DFT results

| formula | symmetry | method | remark | E_mix (ref. SiO₂ and SnO₂, both Fd3̄m) [meV per atom] |
|---|---|---|---|---|
| ordered Sn₀.₇₅Si₀.₂₅O₂ | No. 115 | rigid-ion Morse (force field) | doubtful: the cell and its end members may not have kept one structure | 24.32 |